{"formula": "calcium fluoride (CaF2)", "sg": "#225", "case": "fluorite structure, (111)[11-2] shear, other stress components relaxed", "xc": "r2SCAN", "remark": "past the first instability in r2SCAN", "d(Ca–F) of the most stretched bond at shear strain γ = 17.5% [Å]": 2.530, "d(Ca–F) of the most stretched bond at shear strain γ = 21% [Å]": 2.587, "d(Ca–F) of the most stretched bond at shear strain γ = 24.5% [Å]": 2.671, "d(Ca–F) of the most stretched bond at shear strain γ = 25.4% [Å]": 2.703, "d(Ca–F) of the most stretched bond at shear strain γ = 26.2% [Å]": 2.730, "d(Ca–F) of the most stretched bond at shear strain γ = 27.1% [Å]": 2.757}